First-principles data

Q: What does r2SCAN give for a Zn atom (bonded to 5 O; 3.07 Å from the defect) at an O vacancy holding one H (charge -1; as H on metal; the missing O was bonded to 2 In, 1 Ga and 1 Zn; nearest metals Zn at 1.8 Å, In at 1.8 Å, Ga at 1.9 Å, In at 2.7 Å and Ga at 3.3 Å) in amorphous InGaZnO$_4$ quenched at 270 K/ps (remark: such values missed their lab check; a learned potential made the glass; it may ionize in a larger cell; metals trap two of the electrons, and in HSE06 such forms are almost never as stable as charge +1; includes a lasting rearrangement of the glass)?
A: The ⁶⁷Zn quadrupole coupling constant (C_Q) is 10.8 MHz and the electric field gradient asymmetry parameter is 0.81.